{"formula": "Ti", "sg": "Cmcm", "case": "(021) surface, ending in Ti over Ti and Ti", "xc": "DFT (r2SCAN)", "sphere-integrated magnetic moment of the topmost titanium atoms [μB]": 0.96}
{"formula": "monoclinic InWO4", "sg": "P21/c, no. 14", "case": "(0 0 1) surface, terminated by O over O and InW", "xc": "r2SCAN+U", "sphere-integrated magnetic moment of the topmost tungsten atoms [μB]": 0.34}
{"formula": "AgOF", "sg": "P-1", "case": "(11-1) surface, ending in AgOF over AgOF", "xc": "DFT (r2SCAN)", "sphere-integrated magnetic moment of the topmost oxygen atoms [μB]": 0.51}
{"formula": "orthorhombic CrO", "sg": "Cccm, no. 66", "case": "(1 1 0) surface, terminated by half a layer of Cr over CrO2", "xc": "r2SCAN+U", "sphere-integrated magnetic moment of the topmost chromium atoms [μB]": 2.92}